First-principles data

We ran DFT-PBEsol on Mn<sub>2</sub>Ti<sub>3</sub>GaS<sub>8</sub> (R-3m) (remark: not the ground state) and found that its C<sub>13</sub> is 59.21 GPa, its C<sub>33</sub> is 157.0 GPa, its C<sub>44</sub> is 25.51 GPa, its maximum site-projected spin moment is 3.775 μ_B, its Poisson's ratio (Hill) is 0.332 and its polycrystalline P-wave velocity is 5.724 km s⁻¹.
We ran OFR2 on Zr<sub>4</sub>Rh<sub>4</sub>SbAs<sub>3</sub> (P-43m) (uniaxial strain ε = -2.25% along [001]) (remark: doubtful) and found that its effective mass of electrons is 0.35 m₀.
When Sc8Ge4N (R-3m) (at 5 GPa) is calculated with DFT-PBEsol (remark: doubtful: the average over energy may be far from the value at the Fermi level itself, and can even change the other way), the density of electronic states g(E) within roughly 0.4 eV on either side of the Fermi level is 0.833 states/eV per atom.
When CsCl-type CoAl is calculated with DFT (r2SCAN) (remark: doubtful), the C<sub>12</sub> is 134.0 GPa, the Poisson's ratio (Hill) is 0.227 and the polycrystalline P-wave velocity is 7.700 km s⁻¹.
We ran DFT (r2SCAN) on Pt<sub>3</sub>NiGe<sub>4</sub> (Pm) and found that its B<sub>0</sub> is 156 GPa.
We ran DFT-PBEsol on Zr<sub>4</sub>PSe<sub>5</sub> (C2/m) ((001)-plane biaxial strain: +0.8%) and found that its cell volume per atom is 22 A^3/atom.
When InGa<sub>2</sub>AlSb<sub>4</sub> (I-4) is calculated with DFT-PBEsol (remark: without LO-TO splitting), the highest phonon wavenumber at q = 0 (without LO–TO splitting) is 299 cm-1.
We ran PET-OMAD-S (machine-learned potential) on In4AlN3P2 (Cm) and found that its G<sub>VRH</sub> is 41.23 GPa, its Hill-averaged Young's modulus is 109.1 GPa, its Poisson's ratio (Hill) is 0.323, its H<sub>V</sub> (empirical estimate) is 6.226 GPa, its polycrystalline P-wave velocity is 5.322 km s⁻¹ and its transverse wave speed c<sub>T</sub> in a polycrystalline solid is 2.723 km s⁻¹.